Simulation summary

When Al(acac)Cl2 adsorbed on Al-terminated θ-CuAl2(001) (acac: acetylacetonate) is calculated with detailed balance with unit sticking on rev-vdW-DF2 (remark: this method missed its lab check on binding energies; an adsorbate has partly split), the log10 of the desorption rate constant in s⁻¹ (200 °C) is -2.1, the log10 of the desorption rate constant in s⁻¹ (300 °C) is 1.6 and the log10 of the desorption rate constant in s⁻¹ (400 °C) is 4.2.